Calculated properties

Within r²SCAN, orthorhombic Gd2HfO5 (Cmcm, no. 63) (absolute temperature 600 K) is found to have a percentage ratio of third-order to harmonic forces under classical thermal sampling of 20, a percent 4-phonon contribution to τ⁻¹ of heat-carrying phonons of 10 and a 100 × κC/(κP + κC) of 11.
Within r²SCAN, Ag3PO4 (R3c) is found to have a silver phonon band centre of 82 cm^-1, a phosphorus phonon band centre of 598 cm^-1 and an oxygen phonon band centre of 465 cm^-1.
Within r2SCAN + spin-orbit coupling, orthorhombic AsInSe (Pnma, no. 62) (remark: The undoped crystal's own electrons and holes change the coefficient by 10 μV/K or more up to 10¹⁸ per cm³ at 900 K, and the second set's often at heavier doping and lower temperature too. Those values hang on the gap, and on giving electrons and holes the same relaxation time. r2SCAN usually makes a gap too narrow. HSE06 gives these bands a gap of 1.22 eV) is found to have an intrinsic carrier concentration ni at T = 600 K of 6.3e+15 cm^-3 and an intrinsic carrier concentration ni at T = 900 K of 2.6e+17 cm^-3.
tetragonal P2S8Zn3 (P-4n2, no. 118) was studied in r²SCAN, where its rms displacement of Zn along c at 298 K equals 0.120 angstrom, its √⟨u_⊥c²⟩ of Zn at 298 K equals 0.111 angstrom, its rms displacement of P along c at 298 K equals 0.093 angstrom, its √⟨u_⊥c²⟩ of P at 298 K equals 0.094 angstrom, its rms displacement of S along c at 298 K equals 0.121 angstrom and its √⟨u_⊥c²⟩ of S at 298 K equals 0.105 angstrom.